Task: estimate the DFT-PBEsol result for BaY2Ag3 [P4/mmm] (remark: without LO-TO splitting).
Answer: highest phonon wavenumber at q = 0 (without LO–TO splitting) 146 cm^-1

Q: What does PET-MAD-S 1.6+D3(BJ) (machine-learned potential) give for monoclinic ordered WS1.5Te0.5 [#12] (remark: without LO-TO splitting)?
A: The highest phonon wavenumber at q = 0 (without LO–TO splitting) is 409 cm^-1.

Q: What does MACE-MPA-0 (machine-learned potential) give for BaPdP [P63/mmc] (remark: without LO-TO splitting)?
A: The highest phonon wavenumber at q = 0 (without LO–TO splitting) is 206 cm^-1.

Q: What does DFT-PBEsol give for Ca2Ir2InSn3 [Cm] (remark: without LO-TO splitting)?
A: The highest phonon wavenumber at q = 0 (without LO–TO splitting) is 201 cm^-1.

Task: estimate the DFT-PBEsol result for TaNb4Mn5 [P4/mmm] (remark: without LO-TO splitting).
Answer: highest phonon wavenumber at q = 0 (without LO–TO splitting) 303 cm^-1

Task: estimate the DFT-PBEsol result for hexagonal LaNiGe [#194] (remark: without LO-TO splitting).
Answer: highest phonon wavenumber at q = 0 (without LO–TO splitting) 242 cm^-1

Task: estimate the DFT-PBEsol result for orthorhombic BaSrGe3 [#63] (remark: without LO-TO splitting).
Answer: highest phonon wavenumber at q = 0 (without LO–TO splitting) 226 cm^-1

Q: What does PET-OMat-S (machine-learned potential) give for cubic KBaHgSb [#216] (remark: without LO-TO splitting)?
A: The highest phonon wavenumber at q = 0 (without LO–TO splitting) is 113 cm^-1.

Q: What does DFT-PBEsol give for orthorhombic TaVB3 [#63] (remark: without LO-TO splitting)?
A: The highest phonon wavenumber at q = 0 (without LO–TO splitting) is 855 cm^-1.

Q: What does PET-OMat-S+D3(BJ) (machine-learned potential) give for BeCdSn2As4 [I-4] (remark: without LO-TO splitting)?
A: The highest phonon wavenumber at q = 0 (without LO–TO splitting) is 503 cm^-1.

Task: estimate the PET-OMat-S (machine-learned potential) result for rhombohedral TaNb6Co6 [#166] (remark: without LO-TO splitting).
Answer: highest phonon wavenumber at q = 0 (without LO–TO splitting) 301 cm^-1

Task: estimate the DFT-PBEsol result for cubic HfFeIrGa [#216] (remark: without LO-TO splitting).
Answer: highest phonon wavenumber at q = 0 (without LO–TO splitting) 224 cm^-1